First-principles data

compound; system; functional; remark; intrinsic-atomic-orbital (IAO) charge of N (ground state) [e]
Si3N4 on Si(001); "N atom (bonded to 1 H at 1.02 Å and 2 Si at 1.77 to 1.79 Å; bonded to the added H; 0.4 Å into the Si from the interface) at interstitial H (charge +1; 0.4 Å into the amorphous Si3N4 from the interface) in a stack"; hybrid DFT (HSE06); "one small model of the interface; a bond of the stack has broken"; -0.98
SiO2/Si3N4 interface; "N atom (bonded to 3 Si at 1.77 to 1.81 Å; 4.6 Å from the defect's centre; 5.2 Å into the amorphous Si3N4 from the other interface) at an N vacancy (charge 0; spin moment 1 μB; 6.2 Å into the amorphous Si3N4 from the interface) in a stack"; hybrid DFT (HSE06); one small model of the interface; -1.09
Si3N4 on the polar planes of Al0.25Ga0.75N; "N atom (bonded to 2 Si at 1.76 to 1.77 Å and 1 Ga at 1.98 Å; 2.6 Å from the defect's centre; 1.1 Å into the amorphous Si3N4 from the interface at the metal face (0001) of Al0.25Ga0.75N) at an N dangling bond (backed by two Si and one Al) (charge 0; spin moment 1 μB; 1.1 Å into the amorphous Si3N4 from the interface at the metal face (0001) of Al0.25Ga0.75N) in a stack"; hybrid DFT (HSE06); "one small model of the interface; the carrier is trapped on other atoms nearby"; -0.77
Si3N4 on the polar planes of GaN; "N atom (bonded to 4 Ga at 1.94 to 2.08 Å; 3.1 Å from the defect's centre; 6.0 Å into the GaN from the interface at the N face (000-1) of GaN) at an N vacancy (charge -1; 6.0 Å into the GaN from the interface at the N face (000-1) of GaN) in a stack"; hybrid DFT (HSE06); one small model of the interface; -0.84
Al2O3 on (0001) Al0.25Ga0.75N; "N atom (bonded to 2 Al at 1.92 to 1.99 Å and 2 Ga at 1.94 to 1.96 Å; 3.2 Å from the defect's centre; 0.8 Å into the Al0.25Ga0.75N from the interface at the N face (000-1) of Al0.25Ga0.75N) at an N dangling bond (backed by three Ga) with O in place of the N (charge 0; 1.2 Å into the Al0.25Ga0.75N from the interface at the N face (000-1) of Al0.25Ga0.75N) in a stack"; hybrid DFT (HSE06); "one small model of the interface; the glass has partly ordered"; -0.93
amorphous SiO2 on an amorphous InGaZnO4 substrate; "added N atom (bonded to 1 Si at 1.74 Å, 1 Ga at 1.94 Å, 1 Zn at 2.00 Å and 1 In at 2.17 Å; at the interface) at an O vacancy with added N (charge -1; at the interface) in a stack"; hybrid DFT (HSE06); "one small model of the interface; includes a wider rearrangement of the stack"; -1.17
fully strained Al0.25Ga0.75N epilayer on GaN(0001); "N atom (bonded to 3 Ga at 1.91 to 1.95 Å and 1 Al at 1.92 Å; 2.3 Å from the defect's centre; 6.1 Å into the Al0.25Ga0.75N from the interface at the Ga face (0001) of GaN) at interstitial H (charge -1; 4.8 Å into the Al0.25Ga0.75N from the interface at the Ga face (0001) of GaN) in a stack"; hybrid DFT (HSE06); "one small model of the interface; the alloy is an ordered stand-in"; -0.90